reaction C6H6* → cyclo[CCHCHCHCHCH]* + H* on Si-terminated Mo5Si3(110) by RPBE//rev-vdW-DF2 => transition-state energy referenced to the vapour-phase reactant 1.34 eV
Ag at the Σ7 (0001) twist grain boundary in hcp Ru, substituting on the most open Ru site, one solute atom per 1.33 nm² by r²SCAN (remark: this method missed its lab check) => segregation energy relative to a substitutional site in bulk Ru (negative = favorable segregation) -0.76 eV
pre-reactive complex of the abstraction Ga(C₂H₅)₃ + F → Ga(C₂H₄)(C₂H₅)₂ + HF in the gas phase, S = 1/2 by ωB97X-D3(BJ) => S_rel (298 K, 1 bar, separated reactants as zero) -103.5 J/(mol K), gallium–fluorine interatomic distance for the additional bond joining the reactants 1.80 Å, Mayer bond order (MBO) of the additional Ga–F bond linking the reactants 0.88, Hirshfeld partial charge summed over the first reactant's atoms 0.35 e, integrated spin density on the atoms of reactant 1 0.98
Al₃V in I4/mmm, D0₂₂-type, tensile strain along [100] with all other stress components relaxed by r²SCAN (remark: run without spin, though a magnetic state lies lower at the highest stress; past the first instability in r2SCAN) => volumetric strain at a tensile strain of 13.8% 7.4 %, volumetric strain at a tensile strain of 15% 7.9 %, volumetric strain at a tensile strain of 15.6% 8.0 %, volumetric strain at a tensile strain of 16.2% 7.2 %, volumetric strain at a tensile strain of 17.5% 1.4 %
IrO₂ in P4₂/mnm, lanthanum diffusion by exchange with a vacancy, occupying the Ir lattice site, associated with a missing Ir atom by r²SCAN (remark: not checked against measurements; a structure wasn't relaxed in its final electronic state; the host rearranges differently round the pair and the lone vacancy) => impurity–vacancy binding energy (positive if attractive) 1.30 eV
monoclinic HfO₂(1̄11) surface, hydroxylated to 2.3 terminal OH nm⁻² and 2.3 bridging OH nm⁻², with 2.3 H₂O nm⁻², reaction O-H* + AlMe2(OiPr) → O-AlMe(OiPr)* + CH4 (first ligand exchange), surface cell area 1.31 nm² by transition-state theory on HSE06-D3(BJ)//r2SCAN+rVV10 (remark: r2SCAN+rVV10 missed its lab check on barriers; other bonds change too) => common logarithm of the rate constant in s⁻¹ for the adsorbed reactant to cross the barrier at 100 °C 4.5, common logarithm of the rate constant in s⁻¹ for the adsorbed reactant to cross the barrier at 200 °C 6.2, common logarithm of the rate constant in s⁻¹ for the adsorbed reactant to cross the barrier at 300 °C 7.3, common logarithm of the rate constant in s⁻¹ for the adsorbed reactant to cross the barrier at 400 °C 8.1
ZnO, aluminum atom occupying a zinc lattice site next to a tin atom occupying a zinc lattice site, charge +1, Cs symmetry, local vibrational mode: the highest of 7, mainly a stretch of O-Al by r²SCAN (remark: its lab check passed, but had no case like this; the structure may be metastable in r2SCAN) => harmonic isotopic shift on replacing ¹⁶O with ¹⁸O at a site 1.76 Å from the defect's Al -22.6 cm^-1
α-cristobalite SiO2(101) with 4.9 single silanols per nm², Cl atom (in ClGa; bonded to Ga; accepting an H bond from O) of the adsorbed product of the step O-GaCl2* + H → O-GaCl* + HCl (earlier: GaCl3 monomer binds at O-H and loses Cl as HCl), coverage 0.61 per nm² by r2SCAN on r2SCAN+rVV10 geometries (remark: the product may have lower forms) => ground-state QTAIM charge of Cl -0.59 e, q_Bader(Cl) with the core hole (hole charge included) 0.10 e, Bader electrons gained by the adsorbate upon core-hole creation (overestimates the charge transfer) 0.20
amorphous-phase Ga₂O₃, one Kr atom, at one cell's bottleneck, in a ring of 6 Ga and 6 O atoms, centred 1.96 Å from the nearest atom of the undisturbed glass, closest contact Kr to O 2.52 Å by transition-state theory on r2SCAN+rVV10 (remark: not checked against measurements; a learned potential made the glass; bonds of the glass change; the barrier is only a lower bound for its path; a lower path may be missing; uncertain by an order of magnitude or more; a real film may be far more permeable) => log10 of that cell's dilute-gas permeability in mol/(m s Pa) at 25 °C -94.2, log10 of that cell's dilute-gas permeability in mol/(m s Pa) at 200 °C -64.8, log10 of that cell's dilute-gas permeability in mol/(m s Pa) at 400 °C -49.8
Al(CH₃)₃(ads) → Al(CH₃)₂(ads) + CH₃(ads) on RhAl(110) (Al/Rh termination, Al precoverage 15.8 nm⁻²), 1.01 nm² surface supercell by optB88-vdW//rev-vdW-DF2 (remark: the same calculation in rev-vdW-DF2 missed its lab check on clean surfaces' barriers; the surface itself rearranges; the clean surface's value is doubtful) => transition-state energy relative to that on the clean surface, both referenced to the gas phase 0.29 eV
amorphous In-Ga-Zn-O (In:Ga:Zn = 1:3:6), Ga atom (bonded to 4 O at 1.82 to 1.96 Å), non-defective cell, melt-quench realization 6 by HSE06 on r2SCAN geometries (remark: such values missed their lab check; a learned potential made the glass) => ⁷¹Ga quadrupole coupling constant (C_Q) 19.9 MHz
monoclinic ZrO₂ in P2₁/c, chlorine atom occupying an oxygen lattice site next to a scandium atom occupying a zirconium lattice site, charge +1, spin 1/2, on the O site with 3 Zr at a mean 2.09 Å, about C1 symmetry, nucleus: O with 3 Zr at 2.04 to 2.17 Å, 2.65 Å from the atom with the most spin by HSE (remark: this charge is never the stable one) => p contribution to the site's PAW-sphere spin magnetisation 0.043 electrons
clean aluminum (111) surface, ordered monolayer of the phosphonic acid C11H25O3P (R-PO(OH)2 → RPO3H* + ½ H2, R = undecyl), Γ = 3.63 molecules nm⁻², 1/cell by rev-vdW-DF2 (remark: this kind of calculation missed its lab check; such changes were mostly too negative; a thicker slab binds a little more weakly) => work function shift relative to the uncoated surface -1.55 eV
amorphous In-Ga-Zn-O (In:Ga:Zn = 3:2:1), O atom (bonded to 3 In; to 4 In without the defect; 2.52 Å from the defect) at an O vacancy (charge 0; the missing O was bonded to 2 In, 1 Ga and 1 Zn; nearest metals Zn at 1.5 Å, Ga at 1.7 Å, In at 2.2 Å, In at 2.7 Å and In at 3.2 Å) by HSE06 on r2SCAN geometries (remark: such values missed their lab check; a learned potential made the glass) => ¹⁷O quadrupolar coupling constant C_Q 4.40 MHz
Mo((CH3)3CN)2(N(CH3)2)2 adsorbed on Si-terminated tetragonal MoSi2(112) precovered with 4.8 Cl per nm², 1.65 nm² surface supercell by r2SCAN+rVV10//rev-vdW-DF2 (remark: the same calculation in rev-vdW-DF2 missed its lab check on clean surfaces; the surface itself rearranges; the layer rearranges into a higher form than its reference, and a lower one may exist; it binds differently on the clean surface) => weakening of adsorption relative to the clean surface (positive if weaker) 1.18 eV
4H-SiC in P6₃mc, aluminum atom occupying a carbon lattice site, 4H polytype, C(h) site, +4 charge state, 1 unpaired electron, off-site Al akin to an interstitial adjacent to a vacancy by HSE06 (partly with r2SCAN force constants) + T-matrix (remark: not checked against measurements; the defect's scattering is probably a little low; a charged defect's resonance can depend on the cell's size; leaves out scattering by the defect's spin or reorientation; rough, as its electronic state depends on the k-points) => lowest frequency of resonant phonon scattering, identified from phase shifts, sharp or broad 4.7 THz
amorphous In-Ga-Zn oxide (In:Ga:Zn = 5:1:6), In atom (bonded to 6 O; 3.57 Å from the defect) at an O vacancy holding one H (charge +1; as H on metal; the missing O was bonded to 3 In and 1 Zn; nearest metals Zn at 2.0 Å, In at 2.3 Å, In at 2.4 Å, In at 2.8 Å and In at 2.8 Å) by r²SCAN (remark: not checked against measurements; a learned potential made the glass; without the cell's charged background, about 0.2 eV higher per unit of positive charge; with the core hole its sign may differ) => initial-state ΔBE(In 1s) vs. the In mean in the defect-free film -0.47 eV, initial-state In 1s core-level binding energy shift relative to the same atom in the defect-free structure -0.03 eV
Mg at the Σ9 (114)[11̄0] symmetric tilt grain boundary in fcc Ir, solute coverage 0.8 atoms/nm² by GGA-PBEsol (remark: the same calculation in r2SCAN missed its lab check; a lower structure may exist) => E_seg at the most stable site (reference: most stable site in bulk Ir, negative = bound) -0.79 eV
4-layer GaSe with AbbA CaaC AccA CaaC stacking, registry given bottom first, anions in caps by r2SCAN+rVV10 => lattice constant (fixed at the monolayer value) 3.751 Å
the second transition state in the aqueous cleavage of the Si-O bond of SiH(SiH3)2-OH (a cluster model of silicon) by water (helped by H3PO4), 3 further explicit waters, etchant at 1 mol/L, associative path; at this point: Si-O breaks and H transfer by B3LYP-D4/C-PCM => Si-O bond distance (bond to the leaving group) 2.298 Å, abs(ν_imag) 91 cm^-1
a single F adatom on monolayer 1T-HfS2 by r2SCAN+rVV10 (remark: not checked against measurements; may depend on the cell and k-mesh) => adsorption energy relative to the free atom (negative = bound) -2.438 eV
MgO, boron atom occupying a magnesium lattice site next to a nitrogen atom occupying an oxygen lattice site, charge 0, Cs symmetry, atom: the defect's B, with 1 N, 2 O and 3 Mg as neighbours by r²SCAN => Einstein frequency along the stiffest axis (all other atoms fixed) 1025 cm^-1, Einstein wavenumber along the intermediate principal axis (all other atoms fixed) 827 cm^-1, lowest principal Einstein frequency of the atom with the rest of the lattice held fixed 672 cm^-1
homogeneous gas reaction in which GaH₂F and SiH₄ swap ligands to yield GaH₃ and SiH₃F by transition-state theory with Eckart tunneling on ωB97M-V//ωB97X-D3(BJ) (remark: not checked against measurements) => base-10 logarithm of the high-pressure-limit probability of reaction per collision at 100 °C -7.0, base-10 logarithm of the high-pressure-limit probability of reaction per collision at 200 °C -6.3, base-10 logarithm of the high-pressure-limit probability of reaction per collision at 300 °C -5.8, base-10 logarithm of the high-pressure-limit probability of reaction per collision at 400 °C -5.4
amorphous In-Ga-Zn oxide (In:Ga:Zn = 3:1:1), Ga atom (bonded to 4 O; 3.31 Å from the defect) at an O vacancy holding one H (charge -1; as H on metal; the missing O was bonded to 2 In and 2 Zn; nearest metals Zn at 1.7 Å, Zn at 1.9 Å, In at 2.4 Å, Zn at 2.5 Å and Ga at 3.2 Å) by r²SCAN (remark: not checked against measurements; a learned potential made the glass; it may ionize in a larger cell; metals trap two of the electrons, and in HSE06 such forms are almost never as stable as charge +1; includes a lasting rearrangement of the glass; without the cell's charged background, about 0.2 eV higher per unit of positive charge; with the core hole its sign may differ) => initial-state ΔBE(Ga 1s) vs. the Ga mean in the defect-free film 0.01 eV, initial-state Ga 1s core-level binding energy shift relative to the same atom in the defect-free structure 0.00 eV
reaction Ge(GeH₃)(OH)₂-GeH₃ + H2O (Ge-Ge cleavage, aqueous, Ge cluster model), pure water, 6 explicit water molecules added, direct reaction, no adduct formed by ωB97M-V/SMD//B3LYP-D4 (remark: this method missed its lab check; ωB97M-V's barriers for Ge and SiGe are far above those from measured etch rates) => in vacuo electronic energy contribution to the free energy of activation at 25 °C 91.6 kJ mol⁻¹, implicit solvation contribution to the free energy barrier at 25 °C -17.3 kJ mol⁻¹, zero-point vibrational energy (ZPVE) contribution to the Gibbs energy of activation at 25 °C 3.0 kJ mol⁻¹, thermal correction to ΔH‡ at 25 °C (ZPE not included) -3.0 kJ mol⁻¹, entropic barrier −TΔS‡ at 25 °C 55.3 kJ mol⁻¹
Ti diffusion along the coincidence interface of Cu(111) with bcc Ta(110), 14:10 surface cells in registry, relative rotation 10.2°, tantalum strained by 3.1% and -2.7% by GGA-PBEsol (remark: the same calculation in r2SCAN missed its lab check; an idealized interface) => activation energy for diffusion along [1̄01] (including any defect formation energy) 1.64 eV, activation energy for diffusion along [12̄1] (including any defect formation energy) 1.64 eV, activation energy difference relative to bulk diffusion, along the easiest direction -0.33 eV, minimum Q_gb plus segregation energy, relative to lattice diffusion -0.63 eV
hexagonal La₂O₃, germanium atom occupying a lanthanum lattice site next to a nitrogen atom occupying an oxygen lattice site, minimum-energy configuration at every charge state by HSE (remark: not checked against measurements) => minimum principal component of the elastic dipole tensor, charge state +2, Fermi level at the valence band maximum (positive for expansion) -8.9 eV, intermediate principal value of the elastic dipole tensor (positive = expansive) for charge state +2, Fermi level at the VBM -1.1 eV, largest elastic dipole eigenvalue at charge +2, Fermi energy at the valence-band maximum (positive if the lattice expands) 5.2 eV
Al₂MgO₄ spinel in Fd3̄m, calcium atom occupying an aluminum lattice site by r2SCAN with HSE06 band edges + a polaron self-interaction correction (remark: such peaks were too low in GaN; this method missed its lab check on levels) => free-to-bound emission peak (radiative electron capture, initial q = 0) 4.37 eV
layered hexagonal (held flat) AlN with Y on 33.3% of the cation sites, clamped to the wurtzite phase's (0001) plane at +1% biaxial strain, one quasi-random Al32Y16N48 cell by LDA (remark: not checked against measurements) => unit-cell edge length a 3.358 Å, lattice constant c 4.701 Å
amorphous-phase SnO₂, one N2 molecule, most favorable site in one cell, center to nearest glass atom 2.13 Å before insertion, shortest contact after insertion 2.26 Å for N–Sn by r2SCAN on r2SCAN+rVV10 geometries (remark: not checked against measurements; a learned potential made the glass; for the intact gas, which may also react with the glass) => E_sol (vs. free gas, < 0 if bound) 2.35 eV
a-Ga-Zn-O (cation ratio Ga:Zn = 2:1), Zn atom (bonded to 4 O; 3.41 Å from the defect) at an O vacancy holding one H (charge +1; as H on metal; the missing O was bonded to 2 Ga and 1 Zn; nearest metals Ga at 1.7 Å, Zn at 2.0 Å, Ga at 2.5 Å, Zn at 2.9 Å and Ga at 3.1 Å) by r²SCAN (remark: such values missed their lab check; a learned potential made the glass; includes a lasting rearrangement of the glass) => electric quadrupole interaction constant C_Q(⁶⁷Zn) -21.0 MHz, EFG tensor asymmetry 0.46
Ni2Al3 in P-3m1, free-standing 0.66 nm diameter [2-1-10] nanowire, 10 atoms per repeat, as Al6Ni4 by r²SCAN => mean change in bond length after relaxation, relative to the as-cut structure -2.1 %, largest center-to-center distance between atoms across the nanowire 5.6 Å